Calculated properties

RPBE on rescaled r2SCAN geometries predicts that one Cl atom captured by the Nb monovacancy in NbAl3 (I4/mmm) (remark: not checked against measurements) has a log10 of the vacancies per host atom needed to trap half of the Cl (100 °C) of -60.1, a log10 of the vacancies per host atom needed to trap half of the Cl (400 °C) of -33.3 and a log10 of the vacancies per host atom needed to trap half of the Cl (800 °C) of -20.9.